Computed values

Calculations on TiAgCu2 intermetallic (space group #119) with DFT (PBEsol) (remark: without LO-TO splitting) yield a highest zone-center phonon frequency of 260 cm-1.
Calculations on LiBaAs (lithium barium arsenide) (space group #187) with hybrid DFT (HSE06) yield a theoretical band gap of 1.22 eV.
Calculations on zincblende boron monophosphide ((110) in-plane biaxial strain of +0.75%) with PET-OMAD-S (machine-learned potential) yield an energy relative to the unstrained cell of 1.598 meV/atom and a mean in-plane stress, positive in tension of 2.908 GPa.
Calculations on hexagonal titanium diboride with DFT (r2SCAN) (remark: doubtful: it includes the strain energy of another functional's geometry) yield a formation energy of -1.11 eV/atom. In the lab, it shows a formation enthalpy of -77.4 kcal/mol, or -1.12 eV/atom (298 K, oxygen bomb calorimetry).